Compound	Symmetry	Method	Result
Li$_{3}$Tc$_{2}$O$_{6}$	#12	DFT-r2SCAN	distance between the nearest technetium and oxygen atoms 1.95 Å; distance between the nearest lithium and oxygen atoms 2.05 Å
Fe3Se4	I41	r2SCAN shifted to the HSE06 gap	calculated absorption onset relative to the band gap 0.21 eV; optical absorption edge at 10 μm⁻¹ (direct transitions only) 1.44 eV; direct absorption coefficient at 589 nm 33 per μm; photovoltaic efficiency limit of a 0.5 μm film from direct optical transitions 25.6 %